Calculated properties

[HSE06] h-boron nitride, B monovacancy neighboring C incorporated on the B sublattice (VB–CB), at the measured lattice, charge -1, spin 1/2, about Cs symmetry, nucleus: B with 3 N at 1.40 to 1.49 Å, 3.75 Å from the atom with the most spin: quadrupole coupling eQVzz/h of ¹¹B = 3.43 MHz, field-gradient asymmetry η = 0.43, net spin on the atom (in its Voronoi cell) = 0.012 electrons, net s spin on the atom (in its PAW sphere) = 0.002 electrons, net p spin on the atom (in its PAW sphere) = 0.003 electrons